Calculated properties

| crystal | space group | system | method | remark | result |
|---|---|---|---|---|---|
| AcLiSbH | No. 156 | neutral antimony vacancy (V_{Sb}), supercell of 32 atoms | PBEsol | doubtful: the moment doesn't fit the electron count, so bands are partly filled on this k-mesh | computed largest energy gap near the Fermi level 0.785 eV; computed gap between the highest occupied and lowest unoccupied levels 0.000 eV |
| RbSbO2 | No. 15 | neutral antimony vacancy (V_{Sb}), supercell of 32 atoms | HSE06 | - | computed largest energy gap near the Fermi level 1.692 eV; computed gap between the highest occupied and lowest unoccupied levels 1.692 eV; net spin magnetisation per cell 1 μ_B; maximum atom-resolved spin moment 0.208 μ_B |